| Crystal | Space group | System | Method | Result |
|---|---|---|---|---|
| SiGeN2O | P21 | - | HSE06@PBE | calculated widest gap near the Fermi level 5.161 eV; calculated gap between filled and empty levels 5.161 eV |
| PtPdSe₂S₂ | P1̄, no. 2 | substitutional Br on the Se site (next to 2 Pt and 1 Se), x_Br = 25% | HSE03 | calculated widest gap near the Fermi level 0.675 eV; calculated gap between filled and empty levels 0.675 eV; net spin moment of the cell 1 μB; largest spin moment on one atom 0.383 μB |